Simulation summary

1. Ga2V6CN (space group C2/m): mBEEF (remark: doubtful: it includes the strain energy of another functional's geometry) energy of mixing from V3GaC and V3GaN in the Cmcm structure -2.277 meV/atom